Calculated properties

Task: estimate the SOGGA result for HfZrZnGa [F222].
Answer: average DOS within approximately ±0.4 eV of the Fermi level 0.653 states/eV per atom

Task: estimate the MACE-MPA-0 (machine-learned potential) result for AgAu₂Sn [I4̄m2].
Answer: B_0 87 GPa

Q: What does DFT-r2SCAN give for stannite CdCu₂GeTe₄?
A: The lattice parameter along the a axis is 6.182 Å, the c-axis lattice parameter is 12.00 Å, the density ρ is 5.958 g/cm^3, the average distance from each atom to its closest neighbor is 2.614 Å, the minimum distance from Cu to its nearest neighbors is 2.572 Å and the first-shell Cu bond distance (max.) is 2.572 Å.
Experimentally, it has a = 6.14 Å (tetragonal, XRD) and a density of 6.05 g/cm³ (tetragonal).

Task: estimate the DFT-PBEsol result for MnZn₄Zr [F4̄3m].
Answer: average DOS within approximately ±0.2 eV of the Fermi level 0.296 states/eV per atom, spin polarisation in the vicinity of the Fermi level -97.80 %, G_Hill 76.04 GPa, isotropic Young's modulus in the Voigt–Reuss–Hill (VRH) scheme 189.5 GPa, C11 226.4 GPa and C12 73.19 GPa